Computed values

* tetragonal MgSn$_3$O$_4$ (I4mm, no. 107), sheet, number of layers: 2: PBEsol+D3 (remark: doubtful) EA 2.41 eV
* orthorhombic HfSnO$_4$ (010) (Cmmm, no. 65), 3.4 Å thick: GGA-PBE work function φ 5.87 eV
* icosahedral boron arsenide (B$_6$As), (10$\bar{1}$1) facet, 9.7 Å thick: HSE06 hybrid DFT (remark: doubtful: the step to a band edge, which was taken from another method's bands, may not hold here) EA 4.99 eV
* alpha-aluminum sulfide (P6$_1$, no. 169), neutral Al vacancy (VAl) (5-fold site), calculated in a cell of 30 atoms: PBE+D3 calculated maximum gap around the Fermi energy 1.327 eV, calculated energy separation between the highest filled and lowest empty states 0.405 eV [expt.: undoped Al2S3 (α, P61): band gap = 4.1 eV (300 K)]
* Ge3SiO8 (C2): r2SCAN meta-GGA average nearest-neighbor distance around Ge (CN = 4) 1.745 angstrom
* monoclinic ordered Ge$_{0.2}$Si$_{0.8}$ (Cm, no. 8), neutral Si vacancy (VSi) (site 7 of 8), supercell of 30 atoms, under silicon-rich conditions: BLYP (remark: doubtful: it includes the strain energy of another functional's geometry) formation energy 3.42 eV
* monoclinic In$_2$AlPAs$_2$ (Pm, no. 6): PET-MAD-S 1.6 (machine-learned potential) arithmetic mean of the Voigt and Reuss shear moduli 30.93 GPa, E$_{VRH}$ 79.79 GPa, highest phonon frequency at q = 0 for the cell used in the calculation 409.4 1/cm
* TiTaSi4 (C2), Mo substituting for Ti, 1 in 5: r2SCAN meta-GGA N(E) within ~0.4 eV of E$_F$ 0.382 states/eV per atom
* cubic MnCoAlSi (110) (F$\bar{4}$3m, no. 216), 5.9 Å thick: GGA-PBEsol (remark: doubtful) N(E) within ~0.2 eV of E$_F$ 1.409 states/eV per atom
* orthorhombic PdNiInSb (Pmn2$_1$, no. 31): PET-OMat-S (machine-learned potential) (remark: without LO-TO splitting) highest phonon wavenumber at q = 0 (without LO–TO splitting) 203 1/cm
* rhombohedral Sc$_2$PbSnO$_6$ (R3, no. 146), Ti-on-Sc substitution (TiSc) (site 1 of 2), 1/6 substitution: r2SCAN meta-GGA total spin moment per cell 1 μ_B, highest spin magnetic moment among all atomic sites 0.388 μ_B
* orthorhombic BaCa$_2$F$_6$ (Immm, no. 71): GGA-PBE (remark: without LO-TO splitting) highest phonon wavenumber at q = 0 (without LO–TO splitting) 354 1/cm